DFT results

We ran transition-state theory on optB88-vdW//r2SCAN+rVV10 on (cyclopentadienyl)trimethoxohafnium adsorbed on bare C54-TiSi2(001) (1.57 nm² cell) (remark: not checked against measurements; the slab has a lower form) and found that its Arrhenius desorption activation energy of the intact molecule at 250 °C is 3.32 eV, its decadic logarithm of the molecular desorption rate constant in s⁻¹ at 150 °C is -17.1, its decadic logarithm of the molecular desorption rate constant in s⁻¹ at 250 °C is -9.5, its decadic logarithm of the molecular desorption rate constant in s⁻¹ at 350 °C is -4.4 and its decadic logarithm of the molecular desorption rate constant in s⁻¹ at 450 °C is -0.7.